## ordered Ga$_{0.75}$Al$_{0.25}$P [P$\bar{4}$3m], erbium-for-aluminum substitution, atomically ordered alloy
DD-RSH-CAM results
Er–P nearest-neighbour bond length for charge 0: 2.62 Å
distance of the Er atom from the lattice site, charge 0: 0.03 Å